First-principles data

* HfZrO4 [Pc], Mg–Ta complex (Mg_{Hf}–Ta_{Hf}), polar orthorhombic phase, Hf and Zr in alternate (001) planes, charge -2, spin 1/2, about C1 symmetry, nucleus: Mg with 6 O at 2.07 to 2.30 Å, part of the defect, 3.59 Å from the atom with the most spin: DD-PBE0 on HSE06 geometries (remark: the isotropic part lacks core polarization) A_iso(²⁵Mg) 0.01 MHz, axial component b of the ²⁵Mg hyperfine tensor (A∥ = A_iso + 2b) -0.09 MHz
* MgO [Fm-3m], Ga on Mg's site next to N on O's site, charge -1, spin 1/2, about C4v symmetry, nucleus: Mg with 6 O at 2.02 to 2.11 Å, 4.24 Å from the atom with the most spin, mean of 4 alike: r²SCAN on HSE06 geometries (remark: this charge is never the stable one; the isotropic part lacks core polarization) A_iso(²⁵Mg) -6.56 MHz, axial component b of the ²⁵Mg hyperfine tensor (A∥ = A_iso + 2b) -0.27 MHz
* BN [F-43m], Mg–vacancy complex (Mg_{B}–Vac_{B}), charge -1, spin 1/2, about C1 symmetry, nucleus: Mg with 4 N at 1.86 to 1.97 Å, part of the defect, 2.81 Å from the atom with the most spin: r²SCAN on HSE06 geometries (remark: the ground state is unsure; the isotropic part lacks core polarization) A_iso(²⁵Mg) -0.05 MHz, axial component b of the ²⁵Mg hyperfine tensor (A∥ = A_iso + 2b) -0.11 MHz
* beta-Si3N4, B–Mg complex (B_{Si}–Mg_{Si}), charge -2, spin 1/2, about Cs symmetry, nucleus: Mg with 4 N at 1.93 to 2.00 Å, part of the defect, 2.0 Å from the atom with the most spin: DD-PBE0 on HSE06 geometries (remark: the isotropic part lacks core polarization) A_iso(²⁵Mg) 3.56 MHz, axial component b of the ²⁵Mg hyperfine tensor (A∥ = A_iso + 2b) -0.15 MHz
* m-HfO2, Mg–Ta complex (Mg_{Hf}–Ta_{Hf}), charge 0, spin 1/2, about C1 symmetry, nucleus: Mg with 6 O at 2.01 to 2.25 Å, part of the defect, 2.16 Å from the atom with the most spin: PBEsol on HSE06 geometries (remark: this charge is never the stable one; the isotropic part lacks core polarization) A_iso(²⁵Mg) 2.00 MHz, axial component b of the ²⁵Mg hyperfine tensor (A∥ = A_iso + 2b) -0.17 MHz
* m-ZrO2, Mg–Nb complex (Mg_{Zr}–Nb_{Zr}), charge -2, spin 1/2, about C1 symmetry, nucleus: Mg with 6 O at 2.04 to 2.28 Å, part of the defect, 3.16 Å from the atom with the most spin: DD-PBE0 on HSE06 geometries (remark: the isotropic part lacks core polarization) A_iso(²⁵Mg) -1.50 MHz, axial component b of the ²⁵Mg hyperfine tensor (A∥ = A_iso + 2b) -0.16 MHz
* theta-Al2O3 [C2/m], Mg–H complex (Mg_{Al}–H_{i}), charge -1, spin 1/2, on the Al site with 6 O at a mean 1.93 Å, about C1 symmetry, nucleus: Mg with 6 O at 1.97 to 2.12 Å, part of the defect, 2.52 Å from the atom with the most spin: DD-PBE0 on HSE06 geometries (remark: this charge is never the stable one; the isotropic part lacks core polarization) A_iso(²⁵Mg) 0.90 MHz, axial component b of the ²⁵Mg hyperfine tensor (A∥ = A_iso + 2b) -0.15 MHz
* cubic diamond (C), Mg–O complex (Mg_{C}–O_{C}), charge 0, spin 1, about Cs symmetry, nucleus: Mg with 1 O at 1.73 Å and 10 C at 1.83 to 2.59 Å, part of the defect, 2.43 Å from the atom with the most spin: hybrid DFT (HSE06) (remark: the ground state is unsure; the isotropic part lacks core polarization) A_iso(²⁵Mg) 5.12 MHz, axial component b of the ²⁵Mg hyperfine tensor (A∥ = A_iso + 2b) -2.40 MHz
* InGaZnO4 [P2/m], Li–Mg complex (Li_{Zn}–Mg_{Zn}), Ga and Zn ordered in rows, charge 0, spin 1/2, about C1 symmetry, nucleus: Mg with 5 O at 1.97 to 2.17 Å, part of the defect, 4.1 Å from the atom with the most spin: hybrid DFT (HSE06) (remark: the isotropic part lacks core polarization) A_iso(²⁵Mg) 0.14 MHz, axial component b of the ²⁵Mg hyperfine tensor (A∥ = A_iso + 2b) -0.07 MHz
* cubic In2O3, Mg–N complex (Mg_{In}–N_{O}), charge +2, spin 1, on the In site with 6 O at a mean 2.19 Å, about C1 symmetry, nucleus: Mg with 5 O at 1.99 to 2.16 Å and 1 N at 2.33 Å, part of the defect, 2.33 Å from the atom with the most spin: r²SCAN on HSE06 geometries (remark: the isotropic part lacks core polarization) A_iso(²⁵Mg) 1.61 MHz, axial component b of the ²⁵Mg hyperfine tensor (A∥ = A_iso + 2b) -0.14 MHz
* 4H-SiC [P63mc], Mg on Si's site next to interstitial F, 4H polytype, charge 0, spin 1/2, on the quasi-cubic site of Si, about Cs symmetry, nucleus: Mg with 1 F at 1.79 Å, 4 C at 2.02 to 2.29 Å and 3 Si at 2.56 to 2.64 Å, part of the defect, 2.19 Å from the atom with the most spin: DD-PBE0 on HSE06 geometries (remark: the isotropic part lacks core polarization) A_iso(²⁵Mg) 2.67 MHz, axial component b of the ²⁵Mg hyperfine tensor (A∥ = A_iso + 2b) -2.84 MHz